Computed values

According to transition-state theory on ωB97M-V//r2SCAN+rVV10, Mo(CO)6 adsorbed on a full inhibitor layer of 1,2,4-triazole (bound by triazole + OH* → C2H2N3* + H2O; 3.4 per nm²), less one molecule per cell, on a-SiO2 (4.1 OH/nm²) (1.45 nm² periodic slab model) (remark: not checked against measurements; one patch of a glass that a learned potential made; the slab has a lower form; with estimated vibrations) has an Arrhenius activation energy of molecular desorption at 250 °C of 0.63 eV, a log10 k_des (k_des in s⁻¹) for desorption of the intact molecule at 150 °C of 8.8, a log10 k_des (k_des in s⁻¹) for desorption of the intact molecule at 250 °C of 10.3 and a log10 k_des (k_des in s⁻¹) for desorption of the intact molecule at 350 °C of 11.3.
According to transition-state theory on optB88-vdW//r2SCAN+rVV10, MoO2Cl2 adsorbed on a full inhibitor layer of CF3COOH (bound by CF3COOH + OH* → C2O2F3* + H2O; 3.6 per nm²) on a-Al2O3 (7.2 OH/nm²) (1.11 nm² periodic slab model) (remark: not checked against measurements; one patch of a glass that a learned potential made; the slab has a lower form; with estimated vibrations) has an Arrhenius activation energy of molecular desorption at 400 °C of 0.79 eV, a log10 k_des (k_des in s⁻¹) for desorption of the intact molecule at 250 °C of 10.1, a log10 k_des (k_des in s⁻¹) for desorption of the intact molecule at 400 °C of 11.8 and a log10 k_des (k_des in s⁻¹) for desorption of the intact molecule at 550 °C of 12.9.
According to transition-state theory on optB88-vdW//r2SCAN+rVV10, (dimethylamino)trimethylsilane adsorbed on pristine Ru(0001) (1.01 nm² periodic slab model) (remark: not checked against measurements) has an Arrhenius activation energy of molecular desorption at 250 °C of 1.12 eV, a log10 k_des (k_des in s⁻¹) for desorption of the intact molecule at 150 °C of 5.3, a log10 k_des (k_des in s⁻¹) for desorption of the intact molecule at 250 °C of 7.9, a log10 k_des (k_des in s⁻¹) for desorption of the intact molecule at 350 °C of 9.6 and a log10 k_des (k_des in s⁻¹) for desorption of the intact molecule at 450 °C of 10.8.
At the transition-state theory on optB88-vdW//r2SCAN+rVV10 level, MoO2Br2 adsorbed on pristine Mo(110) (1.12 nm² periodic slab model) (remark: not checked against measurements; the adsorbed molecule has a nearly broken bond) shows an Arrhenius activation energy of molecular desorption at 250 °C of 4.96 eV, a log10 k_des (k_des in s⁻¹) for desorption of the intact molecule at 150 °C of -40.8, a log10 k_des (k_des in s⁻¹) for desorption of the intact molecule at 250 °C of -29.5, a log10 k_des (k_des in s⁻¹) for desorption of the intact molecule at 350 °C of -21.8 and a log10 k_des (k_des in s⁻¹) for desorption of the intact molecule at 450 °C of -16.3.
At the transition-state theory on ωB97M-V//r2SCAN+rVV10 level, (cyclopentadienyl)tris(dimethylamido)hafnium adsorbed on a full inhibitor layer of benzenethiol (bound by PhSH + NH2* → C6H5S* + NH3; 3.4 per nm²), less one molecule per cell, on a-Si3N4 with 4.3 NH2/nm² and 4.3 NH/nm² (1.16 nm² periodic slab model) (remark: not checked against measurements; one patch of a glass that a learned potential made; the slab has a lower form; with estimated vibrations) shows an Arrhenius activation energy of molecular desorption at 250 °C of 0.88 eV, a log10 k_des (k_des in s⁻¹) for desorption of the intact molecule at 150 °C of 8.7, a log10 k_des (k_des in s⁻¹) for desorption of the intact molecule at 250 °C of 10.7 and a log10 k_des (k_des in s⁻¹) for desorption of the intact molecule at 350 °C of 12.0.
According to transition-state theory on r2SCAN+rVV10, SiH2I2 adsorbed on a full inhibitor layer of butanethiol (bound by BuSH → C4H9* + S* + ½ H2; 2.7 per nm²), less one molecule per cell, on bare W(110) (1.48 nm² cell) (remark: not checked against measurements; with estimated vibrations) has an Arrhenius activation energy of molecular desorption at 400 °C of 3.08 eV, a log10 A (s⁻¹), molecular desorption, 400 °C of 17.3, a log10 k_des (k_des in s⁻¹) for desorption of the intact molecule at 250 °C of -12.4, a log10 k_des (k_des in s⁻¹) for desorption of the intact molecule at 400 °C of -5.8 and a log10 k_des (k_des in s⁻¹) for desorption of the intact molecule at 550 °C of -1.6.